DFT results

With PET-OMat-S (machine-learned potential), we obtain for hexagonal AlIn₂P₃ [P6₃22] (remark: doubtful: the cell and its end members may not have kept one structure) an energy of mixing from AlP and InP in the P63/mmc structure of 70.96 meV/atom.

With SCAN, we obtain for hexagonal Al₂InP₃ [P6₃22] (remark: doubtful: it includes the strain energy of another functional's geometry) an energy of mixing from AlP and InP in the P63/mmc structure of 89.00 meV/atom.

With PET-OMat-S (machine-learned potential), we obtain for trigonal AlIn₅P₆ [P-31m] (remark: doubtful: the cell and its end members may not have kept one structure) an energy of mixing from AlP and InP in the P63/mmc structure of 29.27 meV/atom.